At the RPBE//rev-vdW-DF2 level, HCOOH* dissociation into HCO* and OH* on I-precovered Mo(110) (5.3 I/nm²) (cell cross-section 1.12 nm^2) (remark: the layer rearranges into a higher form than its reference, and a lower one may exist) shows a reverse activation barrier from the separately adsorbed products of 1.39 eV and a ΔETS relative to the clean surface (gas-phase reference for both) of 1.22 eV.